First-principles data

orthorhombic TlNbV2O8 (#62) was studied in r²SCAN, where its electron effective mass along [010] equals 2.4 mₑ, its electron effective mass along the c axis equals 2.5 mₑ and its effective electron mass in the a direction equals 8.0 mₑ.
Within r²SCAN+U, orthorhombic Cu2InF6 (#58) is found to have an energy above the hull (EAH) of 95 meV/atom and a density of 4.83 g/cm^3.